formula	symmetry	system	method	remark	cleavage energy [J/m²]
WO$_2$F$_2$ (tungsten dioxydifluoride)	Cc	freestanding sheet, 2 layers	rev-vdW-DF2	-	0.3
Mo$_3$Re$_2$S$_{10}$	Cm	freestanding sheet, 1 layer	r2SCAN+D3(BJ)	-	0.5
MnPtSe$_4$	C2/m	freestanding sheet, 2 layers	r2SCAN+rVV10	not the ground state	0.4
GdTe3	Cmcm	sheet, 2 layers	rVV10	doubtful	0.6
Hf4NbS10	C2/m	sheet, 1 layer	r2SCAN+D3(BJ)	-	0.4
WMoTe$_4$	Cmm2	freestanding sheet, 3 layers	rVV10	-	0.4
PbCdSn$_2$S$_4$	Pm	freestanding sheet, 2 layers	r2SCAN+rVV10	-	0.8
H$_2$HgNCl	Pmma	freestanding sheet, 2 layers	HSE06+D3	-	1.6